Calculated properties

At the GGA-PBEsol level, monoclinic Ga$_2$Zn$_4$Ba$_3$ (No. 12) shows an enthalpy of formation of -0.24 eV atom⁻¹. According to r²SCAN, Nb4Mo8IrRh3 (Cm) has a mean Ir–neighbor distance (12 nearest neighbors) of 2.807 Å and a mean Rh–neighbor distance (12 nearest neighbors) of 2.809 Å. At the LDA level, orthorhombic AlPd$_3$Ag$_5$ (No. 44) shows a theoretical energy band gap of 0.00 eV. According to EAM (force field), Au2CuAg5 (I4/mmm) has a bulk elastic modulus of 128 GPa. At the HSE06 level, the (100) surface of HgS (Pmn21) (3.8 Å film) shows an absorptance of the freestanding film at 589 nm of 1.823 % and an absorptance of the freestanding film at 193 nm of 10.29 %. At the HSE03 level, an Ag atom occupying a Ni lattice site in triclinic Zn$_{10}$Ni$_2$Sc (No. 2) (1 in 4) shows an average DOS within approximately ±0.4 eV of the Fermi level of 0.359 states/eV per atom. According to LDA, a neutral P self-interstitial in tetragonal Al$_7$P$_2$As$_5$ (No. 119) (70-atom cell) has a theoretical energy of the lowest unoccupied state relative to the highest occupied state of 0.295 eV. According to HSE06, the (11-20) surface of rhombohedral ordered In$_{0.75}$Ga$_{0.25}$P$_{0.25}$Sb$_{0.75}$ (No. 160) (11.1 Å film) has a theoretical energy band gap of 1.17 eV.